When a shorted capacitor of polar (Pca21) Hf0.5Zr0.5O2 (001) between Mo(110) electrodes (8 cation planes thick, ordered alloy, bcc Mo strained to fit the film, abrupt single-domain model, polarization counted from cubic fluorite, with Y in place of all the outermost cations and 1/2 O removed for each outermost cation at its top interface) is calculated with PBEsol on r²SCAN+rVV10 geometries (remark: not checked against measurements; such voltages were far off in lab checks, mostly with the wrong sign), the built-in potential at zero displacement field (top minus bottom electron barrier) is 0.71 V.
We ran RPBE on r²SCAN+rVV10 geometries on a short-circuited metal-insulator-metal stack (metal: Al(111), insulator: wurtzite Al0.67Sc0.33N(0001)) (8 cation planes thick, ordered alloy with zigzag chains of the rarer cation, fcc Al strained to fit the film, abrupt single-domain model, with 1/3 O added for each outermost cation at its top interface) (remark: not checked against measurements; an electrode reconstructed; such voltages were far off in lab checks, mostly with the wrong sign) and found that its built-in potential at zero displacement field (top minus bottom electron barrier) is 0.39 V.
When a shorted capacitor of polar (Pca21) Hf0.5Zr0.5O2 (111) between Ru(0001) electrodes (6 cation planes thick, ordered alloy, hcp Ru strained to fit the film, abrupt single-domain model, polarization counted from cubic fluorite, with W in place of all the outermost cations and 1 O added for each outermost cation at its top interface) is calculated with TASK on r²SCAN+rVV10 geometries (remark: not checked against measurements; such voltages were far off in lab checks, mostly with the wrong sign), the built-in potential at zero displacement field (top minus bottom electron barrier) is -0.31 V.
When a shorted FeCAP made of (001)-oriented Pca21 Hf0.5Zr0.5O2 and W(110) electrodes (8 cation planes thick, ordered alloy, bcc W strained to fit the film, abrupt single-domain model, polarization counted from cubic fluorite, with W in place of all the outermost cations and 1 O added for each outermost cation at its top interface) is calculated with LDA on r²SCAN+rVV10 geometries (remark: not checked against measurements; such voltages were far off in lab checks, mostly with the wrong sign), the built-in potential at zero displacement field (top minus bottom electron barrier) is 0.07 V.